DFT results

monoclinic Ga8P2As5Sb (Pm), Si_Ga center (site 5 of 8), 1 in 16 | r²SCAN | lattice constant a 6.898 Å | lattice constant b 4.040 Å | lattice constant c 13.10 Å | mean distance from the doped site to its 4 nearest neighbours 2.406 Å | change in volume per atom 0.007 %
monoclinic HfTa5C6 (C2/m) | r²SCAN | density of states within about 0.4 eV of the Fermi level 0.265 states/eV per atom